formula & symmetry & system & method & remark & isotropic ²⁹Si hyperfine coupling a [MHz] & axial ²⁹Si hyperfine coupling b (A∥ = a + 2b) [MHz] \\
\hline
Si-I & - & C_{i}, charge +1, spin 1/2, about C2v symmetry, nucleus: Si with 4 Si at 2.35 to 2.36 Å, 7.02 Å from the atom with the most spin, mean of 4 alike & hybrid DFT (HSE06) & the isotropic part lacks core polarization & -3.50 & -0.64 \\
quartz (SiO2) & P3_221 & (N_{O} + N_{O}) complex, charge +1, spin 1/2, about C1 symmetry, nucleus: Si with 3 O at 1.58 to 1.61 Å and 1 N at 1.81 Å, 1.81 Å from the atom with the most spin & DD-PBE0 on HSE06 geometries & the isotropic part lacks core polarization & 15.7 & -0.62 \\
4H-SiC & - & (O_{C} + N_{C}) complex, 4H polytype, charge 0, spin 1/2, on the hexagonal site of C and the quasi-cubic site of C, about Cs symmetry, nucleus: Si with 3 C at 1.86 to 2.00 Å and 1 Si at 2.47 Å, 2.47 Å from the atom with the most spin & PBEsol on HSE06 geometries & this charge is never the stable one; the isotropic part lacks core polarization & -26.9 & -1.83 \\
sinoite (Si2N2O) & - & (H_{i} + V_{N}) complex, charge +1, spin 1/2, about C1 symmetry, nucleus: Si with 1 H at 1.55 Å, 1 O at 1.59 Å and 2 N at 1.69 to 1.71 Å, 3.52 Å from the atom with the most spin, mean of 2 alike & hybrid DFT (HSE06) & this charge is never the stable one; the isotropic part lacks core polarization & -191 & -18.4 \\
beta-Si3N4 & P6_3/m & (O_{i} + Al_{Si}) complex, charge 0, spin 1/2, about C1 symmetry, nucleus: Si with 4 N at 1.70 to 1.78 Å, 2.43 Å from the atom with the most spin & hybrid DFT (HSE06) & the isotropic part lacks core polarization & 2.72 & -0.61 \\